r2SCAN+rVV10 run on triclinic C10H2F4O2S (space group P-1, No. 2) finished: mean Bader basin volume V_Bader of C = 8.7 Å3, mean Bader basin volume V_Bader of H = 5.5 Å3, mean Bader basin volume V_Bader of O = 13.7 Å3, mean Bader basin volume V_Bader of S = 25.5 Å3, mean Bader basin volume V_Bader of F = 15.2 Å3
r²SCAN run on tetragonal SrRhGa3 (space group I4mm, No. 107) finished: mean Bader basin volume V_Bader of Sr = 18.5 Å3, mean Bader basin volume V_Bader of Rh = 23.8 Å3, mean Bader basin volume V_Bader of Ga = 19.5 Å3